DFT results

[r2SCAN] BeSi34B2C36 in Cm: V/N = 10.1 Å³/atom
[r2SCAN] N11Ta4Zr4 in P-1, no. 2: V/N = 13.8 Å³/atom
[r2SCAN] (1-22) Fe4GaMn surface in P-1, no. 2: electron work function = 4.62 eV
[r²SCAN+rVV10] Zr15Ag2Hg2Sb in R-3m: E_f = -0.18 eV/atom
[r²SCAN+U] CuMg4O5 in C2/m, no. 12: shear modulus = 114 GPa, modulus of elasticity = 276 GPa
[r2SCAN] (10-11) ordered LiBa0.5Sr0.5P surface in P-3m1, no. 164: E_surf = 0.65 J/m2
[r2SCAN] (20-21) Ir2Ni9Zn surface in P-3m1, no. 164: E_surf = 2.02 J/m2
[r²SCAN+U] AgCrO4 in Pnma, no. 62: E_f = -1.16 eV/atom
[r2SCAN] PbCrO4 in P21/c: ρ = 6.09 g/cm3, formation energy with respect to competing phases = -92 meV atom⁻¹, crystal binding energy relative to isolated atoms = 4.71 eV/atom; vs experiment: density 6.123 g/cm³, cohesive energy 2519.2 kJ/mol (298.15 K, atomisation enthalpy at 298 K)
[r2SCAN] pyrite-type OsS2 in Pa-3: ρ = 9.42 g/cm3, crystal binding energy relative to isolated atoms = 5.17 eV/atom; vs experiment: density 9.47 g/cm³ (cubic), cohesive energy 5.19 eV per atom
[r2SCAN] BaHf20Se12 in P2/m, no. 10: V/N = 22.2 Å³/atom
[r2SCAN] AlPt5Y in P4/mmm, no. 123: V/N = 16.8 Å³/atom
[r2SCAN] LiCuGa2O4 in Pc: V/N = 11.3 Å³/atom
[r2SCAN] (105) Ni2Pd2Pt5 surface in I4/mmm, no. 139: electron work function = 5.11 eV
[r2SCAN] Gd15O24Ti in R-3, no. 148 (remark: the magnetic order is undecided): total magnetic moment per atom = 0.50 μB/atom
[r²SCAN+U] Sc7W3O20 in P2/c (remark: the magnetic order is undecided): total magnetic moment per atom = 0.03 μB/atom